First-principles data

Y₅Rh₂Pt (Fmmm, No. 69) by MS-B86bl => electronic DOS in a window of about ±0.4 eV centered on the Fermi energy 0.799 states/eV per atom
FeIr3 (Pm-3m), Pb substituting for Fe, 1 in 8 by vdW-DF => electronic DOS in a window of about ±0.4 eV centered on the Fermi energy 1.116 states/eV per atom, spin polarization near the Fermi level 21.30 %
La₆Ru₂Zn (C2/m, No. 12), Ga dopant on a Zn site, 1/4 substitution by SOGGA => electronic DOS in a window of about ±0.4 eV centered on the Fermi energy 1.015 states/eV per atom
Ti3Ni4 (R-3) by HSE => electronic DOS in a window of about ±0.4 eV centered on the Fermi energy 0.504 states/eV per atom